Computed values

With r2SCAN-D4//ωB97X-D3(BJ), we obtain for the gas-phase dissociation Y(MeCp) → Y + MeCp (remark: not checked against measurements; a ground state's spin is unsure; an atom's spin-orbit lowering may be too small) a bond dissociation energy at 0 K of 3.61 eV.